| crystal | theory | remark | result |
|---|---|---|---|
| SiGe$_3$ covered by amorphous Hf$_{0.9}$Mg$_{0.1}$O$_{1.9}$ | r2SCAN with hybrid band edges | a learned potential made the glass; this method failed its lab check | CBM of Hf$_{0.9}$Mg$_{0.1}$O$_{1.9}$ relative to SiGe$_3$ 2.287 eV; VBM of SiGe$_3$ relative to Hf$_{0.9}$Mg$_{0.1}$O$_{1.9}$ 2.888 eV |
| Pd5In3 on Ge(001) | r2SCAN with HSE06 band edges | this method failed its lab check | electron Schottky barrier 0.64 eV; hole Schottky barrier 0.01 eV |